Compound	Symmetry	Theory	Θ$_{D}$ (elastic) [K]
BaSr$_{2}$Pb$_{3}$Se$_{6}$	C2/m, #12	PET-MAD-S 1.6 (machine-learned potential)	219.2
Na$_{4}$CaSb$_{2}$	R$\bar{3}$m, #166	GGA-PBEsol	232.3
CdP4	P21/c	GGA-PBEsol	338.0
HfCu	P4/nmm	HISS	300.4
YCd$_{2}$BiO$_{6}$	R3, #146	HISS	417.1
ordered Ga$_{0.75}$Al$_{0.25}$As$_{0.75}$Sb$_{0.25}$	Amm2, #38	MACE-MPA-0 (machine-learned potential)	277.0
Mg$_{2}$CoZn$_{2}$Ag	C2/m, #12	GGA-PBEsol	371.6
Zr$_{3}$Nb$_{3}$Ir$_{2}$	Pmm2, #25	GGA-PBEsol	310.5
Ti$_{2}$VBi	P4/mmm, #123	GGA-PBEsol	322.8
Mo$_{3}$B$_{4}$	Immm, #71	HSE06 hybrid DFT	771.2
CaGa$_{2}$SiP$_{2}$N$_{2}$	Fmm2, #42	GGA-PBEsol	482.8
KGaO2	I-42d	DFT-LDA	368.5
TiSiC$_{2}$	P$\bar{4}$m2, #115	DFT-LDA	597.2
CdSb2	P43212	HSE06 hybrid DFT	181.5
Sr3OS2	P-3m1	GGA-PBEsol	337.4
CaNbVO$_{6}$	Cm, #8	PET-OMat-S+D3(BJ) (machine-learned potential)	490.6